First-principles data

AlScGe (No. 129), neutral scandium self-interstitial, 24 atoms/cell
functional: r²SCAN
density of states within about 0.4 eV of the Fermi level: 0.498 states/eV per atom

mitrofanovite Pt$_{3}$Te$_{4}$ (No. 166)
functional: HSE12s
density of states within about 0.4 eV of the Fermi level: 0.267 states/eV per atom

Ti$_{2}$Cl$_{3}$I$_{3}$ (No. 38), neutral antisite chlorine on the iodine sublattice (site 1 of 2), 32 atoms/cell
functional: rVV10
density of states within about 0.4 eV of the Fermi level: 0.917 states/eV per atom
spin polarisation near the Fermi level: 6.60 %
net spin moment of the cell: 0.461 μB
largest spin moment on one atom: 0.077 μB

Mg$_{6}$Ba$_{2}$Ge$_{3}$ (No. 189)
functional: LAK
density of states within about 0.4 eV of the Fermi level: 0.330 states/eV per atom

CuGa4AlO8 (F-43m), neutral H interstitial, 28-atom cell
functional: GGA-PBEsol
remark: doubtful: a missing or small moment may come from starting with too little spin, or none
density of states within about 0.4 eV of the Fermi level: 0.214 states/eV per atom

MoTa$_{7}$ (No. 47), tungsten at the tantalum position (site 4 of 5), 1 out of 28
functional: BEEF-vdW
density of states within about 0.4 eV of the Fermi level: 1.144 states/eV per atom

NaIrPb2O6 (R3), neutral Pb-on-Na antisite, 40-atom cell
functional: rMS-RPBEl
density of states within about 0.4 eV of the Fermi level: 0.363 states/eV per atom

Ga$_{5}$RuSc (No. 123)
functional: r²SCAN
density of states within about 0.4 eV of the Fermi level: 0.349 states/eV per atom

Ti3Ta3C4Si2 (P-3m1)
functional: HSE
density of states within about 0.4 eV of the Fermi level: 0.279 states/eV per atom

CuFeHf$_{2}$ (No. 225), neutral copper vacancy, 32 atoms/cell
functional: GGA-PBEsol
density of states within about 0.4 eV of the Fermi level: 0.759 states/eV per atom
spin polarisation near the Fermi level: 4.81 %
net spin moment of the cell: 1.195 μB
largest spin moment on one atom: 0.686 μB

Sn$_{4}$AuNi$_{2}$ (No. 166)
functional: HSE12
density of states within about 0.4 eV of the Fermi level: 0.277 states/eV per atom

Ag$_{2}$Co$_{3}$Rh (No. 1)
functional: HSE12s
density of states within about 0.4 eV of the Fermi level: 0.328 states/eV per atom
spin polarisation near the Fermi level: -27.59 %